First-principles data

compound; case; functional; result
cubic diamond (carbon); B-B pair (B_C–B_C), defect charge 0, local symmetry D3d; RPBE at r²SCAN's lattice; "average B–C distance over 3 neighbors for the second of the defect's two B atoms 1.537 angstrom; average distance between one of the two defect B atoms and 3 neighboring C atoms 1.537 angstrom"
4H-silicon carbide; B-S pair (B_Si–S_C), 4H polytype, charge state 0, C_3v symmetry; RPBE at r²SCAN's lattice; average distance between the defect B atom and 3 neighboring C atoms 1.688 angstrom